Calculated properties

| Formula | Method | Remark | Result |
|---|---|---|---|
| amorphous Co84B16 | r2SCAN | a learned potential made the glass | mass density 8.495 g/cm3; ⟨CN⟩ 12.25; average bond length 2.424 Å; energy of formation ΔEf 0.060 eV/atom |
| amorphous Sb43S57 | r2SCAN+rVV10 | a learned potential made the glass | mass density 4.19 g/cm3 |
| amorphous Al76Ca13Si11 oxide | r2SCAN+rVV10 | a learned potential made the glass | mass density 2.974 g/cm3; E 116.621 GPa; ⟨CN_cation⟩ 4.654; average bond length 1.893 Å; energy of formation ΔEf -3.211 eV/atom |
| non-crystalline (MgO)0.442(SiO2)0.395(Al2O3)0.081(La2O3)0.081 | a learned potential | - | mass density 3.400 g/cm3; atomic number density 77.313 atoms/nm³; ⟨CN_cation⟩ 4.831 |
| a-Fe38Co27Sc11B24 (at.%) | r2SCAN | a learned potential made the glass | mass density 6.69 g/cm3 |
| non-crystalline (Ta2O5)0.575(TiO2)0.268(SiO2)0.157 | r2SCAN+rVV10 | a learned potential made the glass | mass density 6.64 g/cm3 |
| amorphous Ge21P9Se70 | r2SCAN+rVV10 | a learned potential made the glass | mass density 3.996 g/cm3; E 13.761 GPa; ⟨CN⟩ 2.507; average bond length 2.357 Å; energy of formation ΔEf -0.122 eV/atom |
| a-Zr70Al18Mo12 (at.%) | r2SCAN | a learned potential made the glass | mass density 6.323 g/cm3; ⟨CN⟩ 12.367; average bond length 3.107 Å; energy of formation ΔEf -0.056 eV/atom |
| amorphous Si71Sr29 oxide | a learned potential | - | mass density 2.965 g/cm3; atomic number density 66.532 atoms/nm³; ⟨CN_cation⟩ 4.793 |
| non-crystalline Ge19Sb36Te28S17 (at.%) | r2SCAN+rVV10 | a learned potential made the glass | mass density 5.29 g/cm3 |
| non-crystalline (B2O3)0.444(Al2O3)0.143(MgO)0.286(SiO2)0.127 | r2SCAN+rVV10 | a learned potential made the glass | mass density 2.431 g/cm3; E 67.691 GPa; ⟨CN_cation⟩ 3.815; average bond length 1.651 Å; energy of formation ΔEf -2.772 eV/atom |
| amorphous Si81La14Al5 oxynitride with 56% N | r2SCAN+rVV10 | a learned potential made the glass | mass density 3.50 g/cm3 |